First-principles data

Crystal & Space group & Functional & Remark & Result \\
\hline
MgLa2CoAg & P4/mmm & WC & - & calculated band gap 0.00 eV \\
SnW2S8 & P-3m1, no. 164 & HSEsol & - & calculated band gap 0.00 eV \\
Ba2Au2Zn & C2/m, no. 12 & PBEsol & - & electronic DOS in a window of about ±0.2 eV centered on the Fermi energy 0.657 states/eV per atom \\
Mn2IrCo2PdAl2 & Imma, no. 74 & optPBE-vdW & doubtful: it includes the strain energy of another functional's geometry & relative energy vs. P-4m2 ordering 35.72 meV/atom \\